DFT results

| Crystal | Symmetry | Method | Result |
|---|---|---|---|
| LaYMn4Si4 | P4/mmm | r2SCAN | PDOS(EF) of lanthanum 5d orbitals per eV per atom of La 0.99; PDOS(EF) of lanthanum 4f orbitals per eV per atom of La 0.059; PDOS(EF) of yttrium 4d orbitals per eV per atom of Y 0.25; PDOS(EF) of manganese 3d orbitals per eV per atom of Mn 0.68; PDOS(EF) of silicon 3p orbitals per eV per atom of Si 0.17 |
| AlPd6Ti5 | Immm | r2SCAN | C11 199 GPa; C12 163 GPa; C13 123 GPa; C22 201 GPa; C23 155 GPa; C33 209 GPa |
| PtCa3Ba | P-1 | r²SCAN+rVV10 | mean atomic volume 40.3 Å^3/atom |
| SnYSi | Cmcm | r2SCAN | unscreened intraband plasma energy 5.25 eV; minimum unscreened ħω_p over polarizations 3.20 eV; lowest plasmon energy ħω_pl 14.59 eV; αs (opaque sample) 41 %; luminous transmittance T_lum for a 10 nm thin film 27 %; hyperbolic window width 0.00 eV |
| TcZn3Tl2F12 | R-3m | r2SCAN | absolute value of the spin moment μS at the Tc site (SOC included) 1.73 μB; total spin magnetic moment with spin-orbit coupling 3.00 μB per formula unit |
| Sn2Pd4Ba3 | C2/m | r2SCAN | mean atomic volume 28.9 Å^3/atom |
| FeLi2F6 | P42/mnm | r²SCAN+U shifted to the HSE06 gap | RI (long-wavelength limit) 1.67; ε∞ 2.79; RI at 589 nm 1.73; birefringence in the long-wavelength limit 0.143; birefringence at 589 nm 0.172; direct absorption onset at α = 1 μm⁻¹ 3.25 eV |
| U2SrCs2S7 | I4/mmm | r²SCAN+rVV10 shifted to the HSE06 gap | RI (long-wavelength limit) 2.45; ε∞ 5.99; RI at 589 nm 2.93; birefringence in the long-wavelength limit 0.080; birefringence at 589 nm 0.065; direct absorption onset at α = 1 μm⁻¹ 2.06 eV |